First-principles data

rhombohedral GaIrRu3Ge3(10-10) surface (#146) / DFT (r2SCAN) / surface energy per unit area 1.84 J m⁻²
triclinic Ni9CuO10 (#2) / r²SCAN+U (remark: the magnetic order is undecided) / total magnetic moment per atom 0.05 μ_B/atom
triclinic Zr5Sc2GeSe14 (#2) / DFT (r2SCAN) / ⟨γ⟩_Wulff 0.17 J m⁻² / percentage of total facet area from the dominant form in the equilibrium morphology 76 % / equilibrium morphology flatness 5.58 / elongation of the crystal's equilibrium form 1.14 / Wulff crystal sphericity 0.56 / nanoparticle formation energy (size 5 nm) -1.456 eV per atom
rhombohedral Cu5Th2Sr2LiNaSi5 (#160) / r²SCAN+rVV10 / E_f -0.46 eV per atom